Computed values

Formula; Space group; Case; Method; Remark; Result
Ru; P63/mmc; Ti-Cl pair (Ti on Ru's site and Cl off-centre on a vacant Ru site), 96-site supercell, 3.50 Å apart, on lattice sites 3.79 Å apart, sharing 2 host neighbours, Cl beside 3 Ru; PBEsol on rescaled r2SCAN geometries; "the same calculation in r2SCAN missed its lab check on indium's pairs in Cu and Ag; may include binding to the vacancy beside Cl"; E_bind (> 0 attractive, < 0 repulsive) -0.038 eV
Cu; Fm-3m; Co-H pair (Co on Cu's site and interstitial H), 108-site supercell; PBEsol on rescaled r2SCAN geometries; not checked against measurements; E_b of the most stable configuration found (E_b > 0 for attraction) 0.209 eV
Mo; Im-3m; Si-F pair (Si on Mo's site and F off-centre on a vacant Mo site), 108-site supercell; PBEsol on rescaled r2SCAN geometries; "the same calculation in r2SCAN missed its lab check on indium's pairs in Cu and Ag; may include binding to the vacancy beside F"; E_b of the most stable configuration found (E_b > 0 for attraction) 0.328 eV